An O atom (bonded to 2 Ga and 1 Zn; 3.56 Å from the defect) at interstitial H (charge +1; as a hydroxyl; nearest metals Zn at 2.5 Å, Ga at 2.5 Å, Ga at 2.6 Å, Zn at 2.6 Å and Ga at 2.7 Å) in amorphous In-Ga-Zn oxide (In:Ga:Zn = 1:4:1) was studied in HSE06 on r2SCAN geometries (remark: such values missed their lab check; a learned potential made the glass), where its quadrupole coupling C_Q of ¹⁷O equals 6.48 MHz. Within HSE06 on r2SCAN geometries, an O atom (bonded to 2 In and 1 Ga; 2.92 Å from the defect) at an O vacancy with one H 4.1 Å away (charge -1; as H on metal; the missing O was bonded to 3 In and 1 Ga; the metals nearest to the vacant site are In at 1.6 Å, In at 1.7 Å, In at 2.5 Å, In at 3.3 Å and In at 3.4 Å) in In-Ga-Zn oxide (amorphous, 4:1:1 metal atomic ratio) (remark: such values missed their lab check; a learned potential made the glass; it may ionize in a larger cell; metals trap two of the electrons, and in HSE06 such forms are almost never as stable as charge +1) is found to have a quadrupole coupling C_Q of ¹⁷O of 4.76 MHz. Within HSE06 on r2SCAN geometries, an O atom (bonded to 4 In; 3.52 Å from the defect) at interstitial H (charge +1; as a hydroxyl; nearest metals Zn at 2.3 Å, Zn at 2.4 Å, In at 2.5 Å, Zn at 2.5 Å and Zn at 2.6 Å) in amorphous oxide of In and Zn in the atomic ratio 1:2 (remark: such values missed their lab check; a learned potential made the glass) is found to have a quadrupole coupling C_Q of ¹⁷O of 1.49 MHz. Within r²SCAN, an O atom (bonded to 3 In at 2.04 to 2.17 Å) in amorphous In-Zn oxide (In:Zn = 2:1) (defect-free, quenched sample 7) (remark: such values missed their lab check; a learned potential made the glass) is found to have a quadrupole coupling C_Q of ¹⁷O of 2.86 MHz and a field-gradient asymmetry η of 0.46. An O atom (bonded to 2 Ga and 1 Zn; 2.74 Å from the defect) at an O vacancy with one H 2.3 Å away (charge -1; as H on metal; the missing O was bonded to 1 In and 2 Ga; the metals nearest to the vacant site are Ga at 1.5 Å, Zn at 1.6 Å, Zn at 2.3 Å, Ga at 2.5 Å and Ga at 3.0 Å) in amorphous InGaZnO4 was studied in HSE06 on r2SCAN geometries (remark: such values missed their lab check; a learned potential made the glass; metals trap two of the electrons, and in HSE06 such forms are almost never as stable as charge +1), where its quadrupole coupling C_Q of ¹⁷O equals 4.27 MHz. Within r²SCAN, an O atom (bonded to 2 In and 1 Ga; 1.85 Å from the defect) at interstitial H (charge +1; as a hydroxyl; nearest metals Ga at 2.3 Å, Ga at 2.4 Å, In at 2.8 Å, Ga at 2.9 Å and In at 3.0 Å) in amorphous In-Ga-Zn oxide (In:Ga:Zn = 1:2:1) (remark: such values missed their lab check; a learned potential made the glass; includes a lasting rearrangement of the glass; the sign means little, as η is near 1) is found to have a quadrupole coupling C_Q of ¹⁷O of -4.36 MHz and a field-gradient asymmetry η of 0.96. An O atom (bonded to 1 In and 2 Ga; 2.53 Å from the defect) at an O vacancy (charge +2; the missing O was bonded to 1 In, 2 Ga and 1 Zn; nearest metals In at 2.0 Å, Ga at 2.3 Å, Zn at 2.4 Å, Ga at 2.4 Å and In at 2.7 Å) in In-Ga-Zn oxide (amorphous, 1:3:2 metal atomic ratio) was studied in LAK on r2SCAN geometries (remark: such values missed their lab check; a learned potential made the glass; includes a lasting rearrangement of the glass), where its quadrupole coupling C_Q of ¹⁷O equals 3.88 MHz. Within HSE06 on r2SCAN geometries, an O atom (bonded to 4 Zn at 1.93 to 2.11 Å) in amorphous oxide of In and Zn in the atomic ratio 1:1 (defect-free, melt-quenched sample 5) (remark: such values missed their lab check; a learned potential made the glass) is found to have a quadrupole coupling C_Q of ¹⁷O of -3.95 MHz. Within r²SCAN, an O atom (bonded to 2 In and 2 Zn; to 3 In and 1 Zn without the defect; 3.28 Å from the defect) at an O vacancy (charge 0; the missing O was bonded to 1 In and 3 Zn; nearest metals Zn at 1.6 Å, Zn at 1.8 Å, Zn at 1.8 Å, In at 2.6 Å and Zn at 3.1 Å) in amorphous oxide of In and Zn in the atomic ratio 1:3 (remark: such values missed their lab check; a learned potential made the glass; the sign means little, as η is near 1) is found to have a quadrupole coupling C_Q of ¹⁷O of -2.73 MHz and a field-gradient asymmetry η of 0.90. Within HSE06 on r2SCAN geometries, an O atom (bonded to 2 In and 1 Zn; 3.41 Å from the defect) at interstitial H (charge -1; as a hydroxyl; nearest metals Zn at 2.5 Å, In at 2.8 Å, In at 3.0 Å, In at 3.1 Å and Zn at 3.2 Å) in amorphous In-Ga-Zn oxide (In:Ga:Zn = 2:1:2) (remark: such values missed their lab check; a learned potential made the glass; metals trap two of the electrons, and in HSE06 such forms are almost never as stable as charge +1) is found to have a quadrupole coupling C_Q of ¹⁷O of 5.50 MHz. An O atom (bonded to 3 Ga; 2.36 Å from the defect) at an O vacancy holding one H (charge -1; as H on metal; the missing O was bonded to 3 Ga; nearest metals Ga at 1.4 Å, Ga at 1.7 Å, Ga at 2.1 Å, Ga at 3.1 Å and Ga at 3.5 Å) in amorphous Ga2O3 was studied in r²SCAN (remark: such values missed their lab check; a learned potential made the glass; metals trap two of the electrons), where its quadrupole coupling C_Q of ¹⁷O equals 5.48 MHz and its field-gradient asymmetry η equals 0.23. Within LAK on r2SCAN geometries, an O atom (bonded to 4 In; 2.44 Å from the defect) at an O vacancy (charge +2; the missing O was bonded to 3 In and 1 Ga; nearest metals Ga at 1.8 Å, In at 2.1 Å, In at 2.1 Å, In at 2.6 Å and Ga at 3.8 Å) in amorphous oxide of In and Ga in the atomic ratio 2:1 (remark: such values missed their lab check; a learned potential made the glass; includes a lasting rearrangement of the glass) is found to have a quadrupole coupling C_Q of ¹⁷O of -1.58 MHz.